r2SCAN+rVV10 run on free-standing (110) slab of nonpolar orthorhombic (Pbcn) HfO2 with 4 cation layers, indexed on a 4.9 × 5.7 × 5.2 Å cell, with 3 H2O taken up on each face per 39 Å² cell (remark: not checked against measurements) finished: effective coordination number in cation layer 1 (counted from the surface, mean of both faces) = 5.8, effective coordination number in cation layer 2 (counted from the surface, mean of both faces) = 5.9
r2SCAN+rVV10 run on a free-standing (001) film of 6 cation layers cut from tetragonal (P42/nmc) Hf0.5Zr0.5O2, indexed on a 3.6 × 3.6 × 5.2 Å cell, Hf and Zr in alternate planes, with 1 NH3 taken up on each face per 26 Å² cell (remark: not checked against measurements; the film left that phase as it relaxed, and what it became depends on the search) finished: effective coordination number in cation layer 1 (counted from the surface, mean of both faces) = 5.3, effective coordination number in cation layer 2 (counted from the surface, mean of both faces) = 6.35, effective coordination number in cation layer 3 (counted from the surface, mean of both faces) = 6.5
r2SCAN+rVV10 run on a free-standing (111) film of 2 cation layers cut from polar orthorhombic (Pca21) ZrO2, polar axis c, 1×2 cell, with 1 × (O²⁻ added on the positive face and O²⁻ taken off on the negative face) per 92 Å² cell, faces named by its polarization as cut (remark: not checked against measurements; the film left that phase as it relaxed, and what it became depends on the search) finished: effective coordination number in cation layer 1 (counted from the polarization's positive face) = 5.6, effective coordination number in cation layer 2 (counted from the polarization's positive face) = 5.6